1. Fe3C-type Pt$_3$Si: r²SCAN with spin–orbit coupling (remark: The undoped crystal's own electrons and holes change the coefficient by 10 μV/K or more up to 10²¹ per cm³ at 300 K, up to 10²¹ at 600 K and up to 10²¹ at 900 K, and the second set's often at heavier doping and lower temperature too. Those values hang on the overlap, and on giving electrons and holes the same relaxation time) Seebeck coefficient along c at zero doping and T = 300 K 2 uV/K, Seebeck coefficient along c at zero doping and T = 600 K 3 uV/K, Seebeck coefficient along c at zero doping and T = 900 K 4 uV/K